Relaxed structures from a DFT study of Te on Ru's site at the coherent twin boundary on (10-11) in Ru (P63/mmc)

They can include metastable forms and reference structures, such as a clean host or a free molecule. Learned potentials proposed many of the starting structures, and made any amorphous part.

A guest at one site (Ru251Te), relaxed in r2SCAN:
252
Lattice="0 -9.7272 0 9.465 4.8636 0 0 0 37.0777" pbc="T T T"
Ru 0 -4.648 0.795
Ru 2.704 -4.648 0.795
Ru 5.409 -4.648 0.795
Ru 8.113 -4.647 0.795
Ru 1.352 0.217 0.796
Ru 4.056 0.217 0.795
Ru 6.76 0.216 0.795
Ru 0.001 -7.267 1.136
Ru 2.704 -7.267 1.136
Ru 1.352 -2.405 1.135
Ru 4.056 -2.404 1.138
Ru 6.762 -2.402 1.134
Ru 5.408 2.462 1.134
Ru 8.113 2.46 1.138
Ru 1.352 -5.773 2.844
Ru 4.057 -5.771 2.841
Ru 6.759 -5.773 2.844
Ru 0 -0.91 2.838
Ru 2.705 -0.91 2.838
Ru 5.41 -0.909 2.844
Ru 8.112 -0.908 2.841
Ru 1.352 -8.396 3.19
Ru 2.706 -3.529 3.186
Ru 5.409 -3.528 3.187
Ru 8.111 -3.532 3.186
Ru 4.058 1.332 3.186
Ru 6.761 1.335 3.187
Ru 9.463 1.334 3.186
Ru 2.708 -6.914 4.906
Ru 5.41 -6.909 4.908
Ru 1.352 -2.043 4.911
Ru 4.058 -2.043 4.906
Ru 6.76 -2.045 4.908
Ru 9.461 -2.05 4.906
Ru 8.111 2.821 4.906
Ru 1.352 -4.656 5.241
Ru 4.047 -4.662 5.234
Ru 6.763 -4.661 5.228
Ru 9.453 -4.671 5.219
Ru 2.716 0.192 5.219
Ru 5.406 0.202 5.228
Ru 8.122 0.202 5.234
Ru 1.352 -8.06 6.89
Ru 2.706 -3.162 6.938
Ru 5.409 -3.172 6.933
Ru 8.107 -3.175 6.926
Ru 4.062 1.689 6.926
Ru 6.76 1.692 6.933
Ru 9.464 1.702 6.938
Ru 2.769 -5.721 7.266
Ru 5.417 -5.75 7.32
Ru 1.352 -0.885 7.336
Ru 4.059 -0.892 7.311
Ru 6.752 -0.886 7.32
Ru 9.4 -0.857 7.266
Ru 8.11 3.971 7.311
Te 1.352 -6.912 9.217
Ru 4.097 -6.935 9.217
Ru 9.442 -4.373 9.217
Ru 4.063 -4.317 9.217
Ru 6.758 -4.325 9.217
Ru 1.352 -4.237 9.217
Ru 2.72 -2.072 9.217
Ru 5.41 -2.074 9.217
Ru 8.073 -2.072 9.217
Ru 2.727 0.491 9.217
Ru 5.411 0.539 9.217
Ru 8.106 0.546 9.217
Ru 6.759 2.79 9.217
Ru 9.449 2.791 9.217
Ru 5.417 -5.75 11.113
Ru 1.352 -0.885 11.098
Ru 4.059 -0.892 11.122
Ru 6.752 -0.886 11.113
Ru 8.11 3.971 11.122
Ru 2.769 -5.721 11.168
Ru 9.4 -0.857 11.168
Ru 1.352 -8.06 11.543
Ru 2.706 -3.162 11.496
Ru 5.409 -3.172 11.5
Ru 8.107 -3.175 11.508
Ru 4.062 1.689 11.508
Ru 6.76 1.692 11.5
Ru 9.464 1.702 11.496
Ru 1.352 -4.656 13.192
Ru 4.047 -4.662 13.199
Ru 6.763 -4.661 13.205
Ru 9.453 -4.671 13.214
Ru 2.716 0.192 13.214
Ru 5.406 0.202 13.205
Ru 8.122 0.202 13.199
Ru 2.708 -6.914 13.528
Ru 5.41 -6.909 13.525
Ru 1.352 -2.043 13.523
Ru 4.058 -2.043 13.528
Ru 6.76 -2.045 13.525
Ru 9.461 -2.05 13.528
Ru 8.111 2.821 13.528
Ru 1.352 -8.396 15.244
Ru 2.706 -3.529 15.248
Ru 5.409 -3.528 15.246
Ru 8.111 -3.532 15.247
Ru 4.058 1.332 15.247
Ru 6.761 1.335 15.246
Ru 9.463 1.334 15.248
Ru 1.352 -5.773 15.589
Ru 4.057 -5.771 15.592
Ru 6.759 -5.773 15.59
Ru 0 -0.91 15.596
Ru 2.705 -0.91 15.596
Ru 5.41 -0.909 15.59
Ru 8.112 -0.908 15.592
Ru 0.001 -7.267 17.297
Ru 2.704 -7.267 17.297
Ru 1.352 -2.405 17.298
Ru 4.056 -2.404 17.296
Ru 6.762 -2.402 17.299
Ru 5.408 2.462 17.299
Ru 8.113 2.46 17.296
Ru 0 -4.648 17.638
Ru 2.704 -4.648 17.638
Ru 5.409 -4.648 17.639
Ru 8.113 -4.647 17.638
Ru 1.352 0.217 17.638
Ru 4.056 0.217 17.638
Ru 6.76 0.216 17.639
Ru 4.057 -6.138 19.349
Ru 8.112 -1.274 19.349
Ru 1.352 -6.138 19.35
Ru 6.761 -6.137 19.351
Ru 0.001 -1.275 19.351
Ru 2.704 -1.275 19.351
Ru 5.408 -1.274 19.351
Ru -0.001 -8.383 19.691
Ru 1.352 -3.52 19.691
Ru 4.057 -3.519 19.691
Ru 6.76 -3.518 19.692
Ru 2.705 1.344 19.691
Ru 5.409 1.345 19.692
Ru 8.113 1.345 19.691
Ru 0.001 -5.013 21.397
Ru 2.704 -5.013 21.397
Ru 5.408 -5.013 21.397
Ru 8.113 -5.014 21.396
Ru 4.057 -0.15 21.396
Ru 1.352 -0.15 21.397
Ru 6.761 -0.15 21.397
Ru 1.352 -7.255 21.743
Ru 4.056 -7.255 21.742
Ru 0 -2.392 21.744
Ru 2.704 -2.392 21.744
Ru 5.409 -2.392 21.743
Ru 8.114 -2.392 21.742
Ru 6.761 2.471 21.743
Ru 0 -8.741 23.463
Ru 1.352 -3.878 23.462
Ru 4.056 -3.878 23.462
Ru 6.761 -3.878 23.463
Ru 2.704 0.986 23.463
Ru 5.408 0.986 23.463
Ru 8.113 0.986 23.462
Ru 0 -6.124 23.783
Ru 2.705 -6.124 23.783
Ru 5.409 -6.124 23.783
Ru 1.352 -1.26 23.783
Ru 4.056 -1.26 23.783
Ru 6.761 -1.261 23.783
Ru 8.113 3.603 23.783
Ru 1.352 -7.614 25.48
Ru 4.056 -7.614 25.48
Ru 0 -2.75 25.481
Ru 2.704 -2.75 25.481
Ru 5.408 -2.75 25.48
Ru 8.113 -2.751 25.48
Ru 6.761 2.113 25.48
Ru 1.352 -5.036 25.87
Ru 4.056 -5.036 25.871
Ru 6.761 -5.036 25.87
Ru 0 -0.173 25.871
Ru 2.704 -0.173 25.871
Ru 5.409 -0.173 25.87
Ru 8.113 -0.173 25.871
Ru 1.352 -8.706 27.756
Ru 0 -6.466 27.756
Ru 2.704 -6.466 27.756
Ru 5.409 -6.465 27.756
Ru 0 -3.842 27.756
Ru 2.704 -3.842 27.756
Ru 5.409 -3.842 27.756
Ru 8.113 -3.842 27.756
Ru 1.352 -1.602 27.756
Ru 4.056 -1.602 27.756
Ru 6.761 -1.602 27.756
Ru 4.057 1.022 27.756
Ru 6.761 1.022 27.756
Ru 8.113 3.262 27.756
Ru 1.352 -5.036 29.641
Ru 4.056 -5.036 29.64
Ru 6.761 -5.036 29.641
Ru 0 -0.173 29.64
Ru 2.704 -0.173 29.64
Ru 5.409 -0.173 29.641
Ru 8.113 -0.173 29.64
Ru 1.352 -7.614 30.031
Ru 4.056 -7.614 30.031
Ru 0 -2.75 30.03
Ru 2.704 -2.75 30.03
Ru 5.408 -2.75 30.031
Ru 8.113 -2.751 30.031
Ru 6.761 2.113 30.031
Ru 0 -6.124 31.728
Ru 2.705 -6.124 31.728
Ru 5.409 -6.124 31.728
Ru 1.352 -1.26 31.728
Ru 4.056 -1.26 31.728
Ru 6.761 -1.261 31.728
Ru 8.113 3.603 31.728
Ru 0 -8.741 32.048
Ru 1.352 -3.878 32.049
Ru 4.056 -3.878 32.049
Ru 6.761 -3.878 32.049
Ru 2.704 0.986 32.048
Ru 5.408 0.986 32.049
Ru 8.113 0.986 32.049
Ru 1.352 -7.255 33.768
Ru 4.056 -7.255 33.769
Ru 0 -2.392 33.768
Ru 2.704 -2.392 33.768
Ru 5.409 -2.392 33.768
Ru 8.114 -2.392 33.769
Ru 6.761 2.471 33.768
Ru 0.001 -5.013 34.114
Ru 2.704 -5.013 34.114
Ru 5.408 -5.013 34.114
Ru 8.113 -5.014 34.115
Ru 4.057 -0.15 34.115
Ru 1.352 -0.15 34.114
Ru 6.761 -0.15 34.114
Ru -0.001 -8.383 35.82
Ru 1.352 -3.52 35.821
Ru 4.057 -3.519 35.82
Ru 6.76 -3.518 35.819
Ru 2.705 1.344 35.82
Ru 5.409 1.345 35.819
Ru 8.113 1.345 35.82
Ru 1.352 -6.138 36.161
Ru 4.057 -6.138 36.162
Ru 6.761 -6.137 36.16
Ru 0.001 -1.275 36.16
Ru 2.704 -1.275 36.16
Ru 5.408 -1.274 36.16
Ru 8.112 -1.274 36.162

A guest at one site (Ru251Te), relaxed in r2SCAN:
252
Lattice="0 -9.7272 0 9.465 4.8636 0 0 0 37.0777" pbc="T T T"
Ru -0.001 -4.648 0.791
Ru 2.704 -4.648 0.793
Ru 5.409 -4.648 0.791
Ru 8.113 -4.647 0.789
Ru 1.352 0.218 0.79
Ru 4.056 0.218 0.79
Ru 6.76 0.217 0.789
Ru -0.001 -7.266 1.131
Ru 2.704 -7.264 1.134
Ru 1.353 -2.403 1.132
Ru 4.056 -2.403 1.132
Ru 6.762 -2.403 1.131
Ru 5.409 2.462 1.131
Ru 8.112 2.46 1.131
Ru 1.349 -5.773 2.833
Ru 4.06 -5.773 2.833
Ru 6.761 -5.773 2.839
Ru 2.704 -0.904 2.839
Ru 5.411 -0.91 2.835
Ru 8.112 -0.91 2.839
Ru 9.462 3.953 2.835
Ru 1.35 -8.396 3.179
Ru -0.001 -3.533 3.18
Ru 2.704 -3.526 3.189
Ru 5.409 -3.533 3.18
Ru 8.11 -3.528 3.183
Ru 4.059 1.331 3.179
Ru 6.763 1.335 3.183
Ru 2.704 -6.896 4.9
Ru 5.411 -6.91 4.913
Ru 1.346 -2.048 4.895
Ru 4.063 -2.048 4.895
Ru 6.758 -2.047 4.903
Ru 9.462 -2.047 4.913
Ru 8.115 2.817 4.903
Ru 1.349 -4.658 5.223
Ru 4.059 -4.658 5.223
Ru 6.765 -4.661 5.228
Ru 9.46 -4.664 5.214
Ru 2.704 0.2 5.217
Ru 5.414 0.2 5.214
Ru 8.108 0.202 5.228
Ru 1.335 -8.005 6.871
Ru 2.704 -3.165 6.916
Ru 5.412 -3.185 6.933
Ru 8.119 -3.171 6.938
Ru 4.074 1.723 6.871
Ru 6.755 1.692 6.938
Ru 9.461 1.679 6.933
Ru -0.001 -5.743 7.325
Ru 2.704 -5.748 7.321
Ru 5.409 -5.743 7.325
Ru 1.329 -0.923 7.264
Ru 4.079 -0.923 7.264
Ru 6.762 -0.89 7.321
Ru 8.111 3.974 7.321
Ru 1.347 -6.92 9.217
Ru 4.062 -6.92 9.217
Ru 1.332 -4.321 9.217
Ru 4.077 -4.321 9.217
Ru 6.758 -4.306 9.217
Ru 9.39 -4.324 9.217
Ru 0.009 -2.07 9.217
Ru 2.704 -2.138 9.217
Ru 5.399 -2.07 9.217
Ru 8.108 -2.064 9.217
Te 2.704 0.526 9.217
Ru 5.483 0.54 9.217
Ru 8.115 0.557 9.217
Ru 6.766 2.8 9.217
Ru -0.001 -5.743 11.109
Ru 2.704 -5.748 11.113
Ru 5.409 -5.743 11.109
Ru 6.762 -0.89 11.112
Ru 8.111 3.974 11.112
Ru 1.329 -0.923 11.169
Ru 4.079 -0.923 11.169
Ru 2.704 -3.165 11.518
Ru 5.412 -3.185 11.5
Ru 8.119 -3.171 11.495
Ru 6.755 1.692 11.495
Ru 9.461 1.679 11.5
Ru 1.335 -8.005 11.563
Ru 4.074 1.723 11.563
Ru 1.349 -4.658 13.211
Ru 4.059 -4.658 13.211
Ru 6.765 -4.661 13.206
Ru 9.46 -4.664 13.22
Ru 2.704 0.2 13.217
Ru 5.414 0.2 13.22
Ru 8.108 0.202 13.206
Ru 2.704 -6.896 13.533
Ru 5.411 -6.91 13.52
Ru 1.346 -2.048 13.538
Ru 4.063 -2.048 13.538
Ru 6.758 -2.047 13.53
Ru 9.462 -2.047 13.52
Ru 8.115 2.817 13.53
Ru 2.704 -3.526 15.245
Ru 1.35 -8.396 15.254
Ru -0.001 -3.533 15.253
Ru 5.409 -3.533 15.253
Ru 8.11 -3.528 15.25
Ru 4.059 1.331 15.254
Ru 6.763 1.335 15.25
Ru 1.349 -5.773 15.601
Ru 4.06 -5.773 15.601
Ru 6.761 -5.773 15.595
Ru 2.704 -0.904 15.594
Ru 5.411 -0.91 15.599
Ru 8.112 -0.91 15.595
Ru 9.462 3.953 15.599
Ru -0.001 -7.266 17.302
Ru 2.704 -7.264 17.3
Ru 1.353 -2.403 17.302
Ru 4.056 -2.403 17.302
Ru 6.762 -2.403 17.302
Ru 5.409 2.462 17.302
Ru 8.112 2.46 17.302
Ru -0.001 -4.648 17.642
Ru 2.704 -4.648 17.641
Ru 5.409 -4.648 17.642
Ru 8.113 -4.647 17.645
Ru 1.352 0.218 17.643
Ru 4.056 0.218 17.643
Ru 6.76 0.217 17.645
Ru 1.351 -6.138 19.354
Ru 4.057 -6.138 19.354
Ru 6.761 -6.137 19.354
Ru 0.001 -1.274 19.354
Ru 2.704 -1.273 19.353
Ru 5.408 -1.274 19.354
Ru 8.112 -1.273 19.354
Ru -0.001 -8.382 19.693
Ru 1.352 -3.518 19.695
Ru 4.056 -3.518 19.695
Ru 6.76 -3.518 19.696
Ru 2.704 1.345 19.694
Ru 5.409 1.346 19.693
Ru 8.113 1.345 19.696
Ru 0 -5.014 21.4
Ru 2.704 -5.012 21.399
Ru 5.408 -5.014 21.4
Ru 8.113 -5.013 21.4
Ru 1.351 -0.149 21.399
Ru 4.057 -0.149 21.399
Ru 6.76 -0.149 21.4
Ru 1.353 -7.255 21.746
Ru 4.055 -7.255 21.746
Ru 0 -2.392 21.745
Ru 2.704 -2.391 21.745
Ru 5.409 -2.392 21.745
Ru 8.113 -2.392 21.746
Ru 6.76 2.472 21.746
Ru 0.001 -8.741 23.464
Ru 1.352 -3.877 23.464
Ru 4.056 -3.877 23.464
Ru 6.761 -3.877 23.464
Ru 2.704 0.987 23.464
Ru 5.408 0.986 23.464
Ru 8.113 0.986 23.464
Ru 0 -6.124 23.785
Ru 2.704 -6.124 23.784
Ru 5.409 -6.124 23.785
Ru 1.353 -1.26 23.785
Ru 4.056 -1.26 23.785
Ru 6.761 -1.26 23.785
Ru 8.113 3.604 23.785
Ru 1.352 -7.613 25.482
Ru 4.057 -7.613 25.482
Ru 0 -2.75 25.481
Ru 2.704 -2.749 25.482
Ru 5.408 -2.75 25.481
Ru 8.113 -2.75 25.482
Ru 6.761 2.114 25.482
Ru 1.352 -5.035 25.871
Ru 4.056 -5.035 25.871
Ru 6.761 -5.036 25.872
Ru 0 -0.172 25.871
Ru 2.704 -0.172 25.872
Ru 5.409 -0.172 25.871
Ru 8.113 -0.172 25.872
Ru 1.352 -8.705 27.756
Ru 0 -6.465 27.756
Ru 2.704 -6.465 27.756
Ru 5.408 -6.465 27.756
Ru 0 -3.841 27.756
Ru 2.704 -3.842 27.756
Ru 5.409 -3.841 27.756
Ru 8.113 -3.841 27.756
Ru 1.352 -1.601 27.756
Ru 4.056 -1.601 27.756
Ru 6.761 -1.602 27.756
Ru 4.056 1.022 27.756
Ru 6.76 1.022 27.756
Ru 8.112 3.262 27.756
Ru 1.352 -5.035 29.64
Ru 4.056 -5.035 29.64
Ru 6.761 -5.036 29.639
Ru 0 -0.172 29.64
Ru 2.704 -0.172 29.64
Ru 5.409 -0.172 29.64
Ru 8.113 -0.172 29.639
Ru 1.352 -7.613 30.029
Ru 4.057 -7.613 30.029
Ru 0 -2.75 30.03
Ru 2.704 -2.749 30.029
Ru 5.408 -2.75 30.03
Ru 8.113 -2.75 30.03
Ru 6.761 2.114 30.03
Ru 0 -6.124 31.726
Ru 2.704 -6.124 31.727
Ru 5.409 -6.124 31.726
Ru 1.353 -1.26 31.726
Ru 4.056 -1.26 31.726
Ru 6.761 -1.26 31.726
Ru 8.113 3.604 31.726
Ru 0.001 -8.741 32.047
Ru 1.352 -3.877 32.047
Ru 4.056 -3.877 32.047
Ru 6.761 -3.877 32.047
Ru 2.704 0.987 32.047
Ru 5.408 0.986 32.047
Ru 8.113 0.986 32.047
Ru 1.353 -7.255 33.765
Ru 4.055 -7.255 33.765
Ru 0 -2.392 33.766
Ru 2.704 -2.391 33.766
Ru 5.409 -2.392 33.766
Ru 8.113 -2.392 33.765
Ru 6.76 2.472 33.765
Ru 0 -5.014 34.111
Ru 2.704 -5.012 34.112
Ru 5.408 -5.014 34.111
Ru 8.113 -5.013 34.111
Ru 1.351 -0.149 34.112
Ru 4.057 -0.149 34.112
Ru 6.76 -0.149 34.111
Ru -0.001 -8.382 35.818
Ru 1.352 -3.518 35.817
Ru 4.056 -3.518 35.817
Ru 6.76 -3.518 35.816
Ru 2.704 1.345 35.817
Ru 5.409 1.346 35.818
Ru 8.113 1.345 35.816
Ru 1.351 -6.138 36.157
Ru 4.057 -6.138 36.157
Ru 6.761 -6.137 36.157
Ru 0.001 -1.274 36.157
Ru 2.704 -1.273 36.158
Ru 5.408 -1.274 36.157
Ru 8.112 -1.273 36.157

A guest at one site (Ru251Te), relaxed in r2SCAN:
252
Lattice="0 -9.7272 0 9.465 4.8636 0 0 0 37.0777" pbc="T T T"
Ru 2.704 -4.651 0.795
Ru 8.111 -4.651 0.793
Ru -0.001 -4.649 0.792
Ru 5.409 -4.649 0.792
Ru 1.352 0.211 0.79
Ru 4.057 0.211 0.79
Ru 6.762 0.213 0.793
Ru 2.704 -7.269 1.135
Ru 1.351 -2.407 1.131
Ru 4.058 -2.407 1.131
Ru 6.76 -2.404 1.133
Ru 9.462 -2.406 1.133
Ru 5.411 2.458 1.133
Ru 8.114 2.46 1.133
Ru 1.348 -5.783 2.833
Ru 4.06 -5.783 2.833
Ru 6.762 -5.774 2.839
Ru -0.001 -0.907 2.84
Ru 2.704 -0.908 2.841
Ru 5.409 -0.907 2.84
Ru 8.111 -0.911 2.839
Ru 1.345 -8.404 3.183
Ru 0.007 -3.535 3.19
Ru 2.704 -3.526 3.195
Ru 5.402 -3.535 3.19
Ru 8.118 -3.531 3.185
Ru 4.064 1.324 3.183
Ru 6.756 1.333 3.185
Ru 2.704 -6.938 4.884
Ru 5.414 -6.919 4.913
Ru 9.46 -2.055 4.913
Ru 1.348 -2.036 4.912
Ru 4.06 -2.036 4.912
Ru 6.763 -2.048 4.91
Ru 8.11 2.816 4.91
Ru 6.759 -4.665 5.228
Ru 9.454 -4.669 5.22
Ru 1.304 -4.64 5.189
Ru 4.104 -4.64 5.189
Ru 2.704 0.21 5.241
Ru 5.419 0.195 5.22
Ru 8.115 0.198 5.228
Ru 1.319 -8.088 6.928
Ru 5.419 -3.158 6.937
Ru 8.101 -3.172 6.936
Ru 2.704 -3.091 6.935
Ru 4.09 1.639 6.928
Ru 6.772 1.692 6.936
Ru 9.455 1.706 6.937
Te 2.704 -5.676 7.311
Ru 5.474 -5.737 7.316
Ru 1.341 -0.884 7.334
Ru 4.068 -0.884 7.334
Ru 6.768 -0.88 7.335
Ru 9.399 -0.874 7.316
Ru 8.105 3.984 7.335
Ru 0.006 -9.181 9.222
Ru 1.353 -6.947 9.239
Ru 4.055 -6.947 9.239
Ru 6.763 -4.312 9.233
Ru 2.704 -2.057 9.231
Ru 5.422 -2.058 9.221
Ru 8.116 -2.078 9.223
Ru 5.403 0.547 9.222
Ru 2.704 0.551 9.245
Ru 8.11 0.552 9.233
Ru 6.757 2.786 9.223
Ru 9.451 2.806 9.221
Ru 1.324 -4.268 9.334
Ru 4.085 -4.268 9.334
Ru 5.411 -5.758 11.122
Ru 2.704 -5.741 11.116
Ru 1.35 -0.885 11.115
Ru 4.058 -0.885 11.115
Ru 6.76 -0.892 11.119
Ru 9.462 -0.894 11.122
Ru 8.114 3.972 11.119
Ru 1.347 -8.042 11.508
Ru 0.001 -3.18 11.491
Ru 2.704 -3.165 11.501
Ru 5.408 -3.18 11.491
Ru 8.114 -3.174 11.506
Ru 4.062 1.685 11.508
Ru 6.76 1.69 11.506
Ru 1.352 -4.661 13.209
Ru 4.057 -4.661 13.209
Ru 6.758 -4.66 13.204
Ru 9.461 -4.662 13.208
Ru 2.704 0.212 13.197
Ru 5.413 0.202 13.208
Ru 8.115 0.203 13.204
Ru -0.001 -6.909 13.527
Ru 2.704 -6.906 13.522
Ru 5.409 -6.909 13.527
Ru 1.348 -2.04 13.528
Ru 4.061 -2.04 13.528
Ru 6.762 -2.043 13.526
Ru 8.111 2.821 13.526
Ru 1.353 -8.392 15.244
Ru 0 -3.529 15.244
Ru 2.704 -3.528 15.243
Ru 5.408 -3.529 15.244
Ru 8.112 -3.53 15.245
Ru 4.056 1.335 15.244
Ru 6.761 1.333 15.245
Ru 1.353 -5.772 15.591
Ru 4.056 -5.772 15.591
Ru 6.76 -5.771 15.591
Ru 0 -0.907 15.589
Ru 2.704 -0.908 15.585
Ru 5.408 -0.907 15.589
Ru 8.114 -0.908 15.591
Ru 0.001 -7.267 17.296
Ru 2.704 -7.265 17.296
Ru 1.352 -2.403 17.295
Ru 4.057 -2.403 17.295
Ru 6.761 -2.403 17.296
Ru 5.408 2.46 17.296
Ru 8.113 2.461 17.296
Ru -0.001 -4.647 17.636
Ru 2.704 -4.647 17.637
Ru 5.409 -4.647 17.636
Ru 8.113 -4.648 17.638
Ru 1.353 0.216 17.638
Ru 4.056 0.216 17.638
Ru 6.761 0.216 17.638
Ru 1.352 -6.138 19.348
Ru 4.057 -6.138 19.348
Ru 6.761 -6.138 19.349
Ru 0 -1.275 19.349
Ru 2.704 -1.274 19.349
Ru 5.408 -1.275 19.349
Ru 8.113 -1.274 19.349
Ru 0 -8.383 19.689
Ru 1.353 -3.518 19.69
Ru 4.056 -3.518 19.69
Ru 6.761 -3.519 19.69
Ru 2.704 1.345 19.689
Ru 5.408 1.344 19.689
Ru 8.113 1.345 19.69
Ru 0 -5.014 21.395
Ru 2.704 -5.014 21.395
Ru 5.408 -5.014 21.395
Ru 8.113 -5.014 21.395
Ru 1.352 -0.15 21.395
Ru 4.057 -0.15 21.395
Ru 6.761 -0.15 21.395
Ru 1.352 -7.256 21.742
Ru 4.056 -7.256 21.742
Ru -0.001 -2.392 21.741
Ru 2.704 -2.393 21.741
Ru 5.409 -2.392 21.741
Ru 8.113 -2.392 21.742
Ru 6.76 2.471 21.742
Ru 0 -8.742 23.46
Ru 1.352 -3.878 23.46
Ru 4.056 -3.878 23.46
Ru 6.761 -3.878 23.461
Ru 2.704 0.986 23.461
Ru 5.408 0.985 23.46
Ru 8.113 0.985 23.461
Ru 0 -6.125 23.78
Ru 2.704 -6.125 23.781
Ru 5.409 -6.125 23.78
Ru 1.352 -1.26 23.781
Ru 4.056 -1.26 23.781
Ru 6.76 -1.261 23.781
Ru 8.113 3.603 23.781
Ru 1.352 -7.614 25.478
Ru 4.056 -7.614 25.478
Ru 0 -2.751 25.478
Ru 2.704 -2.752 25.479
Ru 5.408 -2.751 25.478
Ru 8.113 -2.751 25.478
Ru 6.761 2.113 25.478
Ru 1.352 -5.037 25.868
Ru 4.056 -5.037 25.868
Ru 6.76 -5.037 25.869
Ru 0 -0.174 25.868
Ru 2.704 -0.174 25.869
Ru 5.409 -0.174 25.868
Ru 8.113 -0.174 25.869
Ru 1.352 -8.707 27.753
Ru 0 -6.467 27.753
Ru 2.704 -6.467 27.754
Ru 5.408 -6.467 27.753
Ru 0 -3.843 27.753
Ru 2.704 -3.843 27.754
Ru 5.408 -3.843 27.753
Ru 8.113 -3.843 27.753
Ru 1.352 -1.603 27.753
Ru 4.057 -1.603 27.753
Ru 6.761 -1.603 27.753
Ru 4.057 1.02 27.753
Ru 6.761 1.021 27.753
Ru 8.113 3.261 27.753
Ru 1.352 -5.038 29.638
Ru 4.056 -5.038 29.638
Ru 6.761 -5.038 29.638
Ru 0 -0.174 29.638
Ru 2.704 -0.174 29.637
Ru 5.409 -0.174 29.638
Ru 8.113 -0.174 29.638
Ru 1.352 -7.615 30.028
Ru 4.056 -7.615 30.028
Ru 0 -2.752 30.028
Ru 2.704 -2.753 30.029
Ru 5.409 -2.752 30.028
Ru 8.113 -2.752 30.028
Ru 6.761 2.112 30.028
Ru 0 -6.126 31.727
Ru 2.704 -6.126 31.726
Ru 5.408 -6.126 31.727
Ru 1.352 -1.262 31.726
Ru 4.057 -1.262 31.726
Ru 6.761 -1.262 31.726
Ru 8.113 3.601 31.726
Ru 0 -8.743 32.047
Ru 1.353 -3.879 32.046
Ru 4.056 -3.879 32.046
Ru 6.761 -3.879 32.046
Ru 2.704 0.984 32.045
Ru 5.409 0.984 32.047
Ru 8.113 0.984 32.046
Ru 1.352 -7.258 33.765
Ru 4.057 -7.258 33.765
Ru 0 -2.394 33.766
Ru 2.704 -2.394 33.765
Ru 5.409 -2.394 33.766
Ru 8.113 -2.394 33.765
Ru 6.761 2.47 33.765
Ru 2.704 -5.015 34.111
Ru 5.41 -5.015 34.113
Ru 8.113 -5.015 34.111
Ru 1.352 -0.152 34.112
Ru 4.057 -0.152 34.112
Ru 6.76 -0.152 34.111
Ru 9.464 -0.152 34.113
Ru 0 -8.384 35.818
Ru 1.352 -3.522 35.817
Ru 4.056 -3.522 35.817
Ru 6.762 -3.521 35.817
Ru 2.704 1.342 35.818
Ru 5.409 1.343 35.818
Ru 8.112 1.343 35.817
Ru 1.352 -6.141 36.159
Ru 4.056 -6.141 36.159
Ru 6.76 -6.139 36.157
Ru 0.001 -1.277 36.159
Ru 2.704 -1.279 36.157
Ru 5.408 -1.277 36.159
Ru 8.114 -1.276 36.157
